1. half-Heusler NbRuSb: the relaxation of a second structure type (r2SCAN) theoretical Kohn–Sham gap of the PbFCl-type polymorph relative to the original structure -0.57 eV, volume change on transformation to the PbFCl-type structure -6.5 %
2. half-Heusler ScPdBi [F-43m]: the relaxation of a second structure type (r2SCAN) theoretical Kohn–Sham gap of the PbFCl-type polymorph relative to the original structure -0.25 eV, volume change on transformation to the PbFCl-type structure -4.2 %